{"compound": "Sc12TiIn3", "space_group": "P4/mmm", "method": "r2SCAN", "lattice constant a [Å]": 4.496, "lattice constant c [Å]": 18.25}
{"compound": "Hf₂PdZnGe₂", "space_group": "Pmc2₁", "system": "Al_{Zn} defect, 1 in 4", "method": "r2SCAN", "lattice constant a [Å]": 3.865, "lattice constant b [Å]": 7.896, "lattice constant c [Å]": 6.606, "mean distance from the doped site to its 4 nearest neighbours [Å]": 2.584, "change in volume per atom [%]": 0.380}
{"compound": "Mo₅RuAl₂", "space_group": "P4̄m2", "system": "Zn_{Al} defect, 1 in 8", "method": "r2SCAN", "lattice constant a [Å]": 4.910, "lattice constant c [Å]": 4.937, "mean distance from the doped site to its 12 nearest neighbours [Å]": 2.746, "change in volume per atom [%]": -0.228}
{"compound": "Mg₂InAl₃O₈", "space_group": "C2/m", "method": "r2SCAN", "lattice constant a [Å]": 10.09, "lattice constant b [Å]": 5.771, "lattice constant c [Å]": 5.928}
{"compound": "NaBaCoH₆", "space_group": "F4̄3m", "method": "r2SCAN", "lattice constant a [Å]": 7.574}
{"compound": "Cu2MnGeS4", "space_group": "I-42m", "method": "r2SCAN", "lattice constant a [Å]": 5.390, "lattice constant c [Å]": 10.46}
{"compound": "Ga₄Al₄N₅As₃", "space_group": "Cm", "method": "r2SCAN", "lattice constant a [Å]": 11.40, "lattice constant b [Å]": 6.898, "lattice constant c [Å]": 8.256}
{"compound": "Pt₆CuSb", "space_group": "Fm3̄m", "system": "Ge_{Sb} defect, 1 in 4", "method": "r2SCAN", "lattice constant a [Å]": 7.885, "mean distance from the doped site to its 12 nearest neighbours [Å]": 2.751, "change in volume per atom [%]": -1.135}
{"compound": "MgV₄AlC₂", "space_group": "P6̄m2", "system": "Pb_{Al} defect, 1 in 4", "method": "r2SCAN", "lattice constant a [Å]": 2.949, "lattice constant c [Å]": 13.58, "mean distance from the doped site to its 12 nearest neighbours [Å]": 2.878, "change in volume per atom [%]": 2.302}
{"compound": "Si8C5Ge3", "space_group": "Cm", "system": "P substituting for Ge (site 1 of 3), 1 in 6", "method": "r2SCAN", "lattice constant a [Å]": 21.94, "lattice constant b [Å]": 3.326, "lattice constant c [Å]": 5.988, "mean distance from the doped site to its 4 nearest neighbours [Å]": 2.248, "change in volume per atom [%]": -0.983}
{"compound": "PbTe", "space_group": "P63/mmc", "method": "PBEsol", "lattice constant a [Å]": 4.471, "lattice constant c [Å]": 7.852, "density [g/cm³]": 8.182, "mean distance to the nearest neighbour [Å]": 3.243, "shortest distance between two atoms [Å]": 3.243, "observed": "PbTe (Fm-3m): density = 8.16 g/cm³ (300 K)"}
{"compound": "TiNb5", "space_group": "C2/m", "system": "W substituting for Ti, 1 in 4", "method": "r2SCAN", "lattice constant a [Å]": 4.642, "lattice constant b [Å]": 13.95, "lattice constant c [Å]": 3.296, "mean distance from the doped site to its 8 nearest neighbours [Å]": 2.804, "change in volume per atom [%]": -0.343}